Calculated properties

When C interstitial at the 1/2⟨111⟩ screw dislocation in cubic tantalum metal in Im-3m, cubic (b = 1/2⟨111⟩, line direction ⟨111⟩, defect spacing of 8.5 Å along the line) is calculated with PBEsol, the bulk value of the shortest C bond length is 2.04 angstrom and the Löwdin partial charge of C in bulk material is -0.65 e.
When C interstitial at the 1/2⟨111⟩ screw dislocation in cubic tungsten in Im-3m, cubic (b = 1/2⟨111⟩, line direction ⟨111⟩, defect spacing of 8.2 Å along the line) is calculated with PBEsol, the bulk value of the shortest C bond length is 1.94 angstrom and the Löwdin partial charge of C in bulk material is -0.68 e.
When carbon interstitial at the 30° Shockley partial in cubic silicon in Fd-3m, cubic (Burgers vector 1/6⟨112⟩, line along ⟨110⟩, glide plane (111), core structure: glide set, with its core atoms paired along the line, one defect per 15.4 Å of line) is calculated with r²SCAN, the nearest-neighbour distance of C in the bulk, charge state 0 is 1.73 angstrom, the net charge on the carbon atom from Löwdin population analysis, for the bulk defect with total charge 0 is -1.02 e and the V$_{rel}$ in bulk (charge state 0) is 7.9 Å3.
We ran r²SCAN on C_As at the Ga core of the 30° Shockley partial dislocation in cubic gallium(III) arsenide in F-43m, cubic (Burgers vector 1/6⟨112⟩, line along ⟨110⟩, glide plane (111), core structure: glide set, with its core atoms paired along the line, one defect per 16.0 Å of line) and found that its d$_{NN}$(C) at the dislocation core, q = +1 is 1.96 angstrom, its Löwdin Q(C), core site, charge state +1 is -0.77 e, its core-centre distance of the minimum-energy site, charge +1 is 3.1 angstrom and its Voronoi excess volume, before segregation, of its most favourable core site at charge +1 is 0.1 %.
When C_i at the 1/2⟨110⟩ 60° dislocation in cubic iridium in Fm-3m, cubic (b = 1/2⟨110⟩, ξ ∥ ⟨110⟩, (111) glide plane, defect repeated periodically every 8.1 Å along the line) is calculated with PBEsol, the shortest bond length of C at the dislocation core is 1.92 angstrom, the Löwdin charge on C at the dislocation core is -0.61 e, the distance r from the core center, most stable site is 5.6 angstrom and the excess Voronoi volume of its most stable site in the clean dislocation core is 5.2 %.
We ran PBEsol on interstitial C at the 1/2⟨111⟩ 71° mixed dislocation in Mo in Im-3m (Burgers vector 1/2⟨111⟩, line along ⟨111⟩, glide plane (110), one defect per 8.1 Å of line) and found that its bulk value of the shortest C bond length is 1.95 angstrom and its Löwdin partial charge of C in bulk material is -0.71 e.
We ran PBEsol on C_i at the 1/2⟨110⟩ 60° dislocation in cubic metallic rhodium in Fm-3m, cubic (b = 1/2⟨110⟩, ξ ∥ ⟨110⟩, (111) glide plane, defect repeated periodically every 8.0 Å along the line) and found that its shortest bond length of C at the dislocation core is 1.98 angstrom, its Löwdin charge on C at the dislocation core is -0.60 e, its distance r from the core center, most stable site is 4.9 angstrom and its excess Voronoi volume of its most stable site in the clean dislocation core is 5.6 %.
When carbon interstitial at an edge dislocation with Burgers vector b = 1/2⟨111⟩ in cubic iron in Im-3m, cubic (b = 1/2⟨111⟩, ξ ∥ ⟨112⟩, (110) glide plane, defect repeated periodically every 7.0 Å along the line) is calculated with RPBE, the bulk value of the shortest C bond length is 1.78 angstrom and the Löwdin partial charge of C in bulk material is -0.96 e.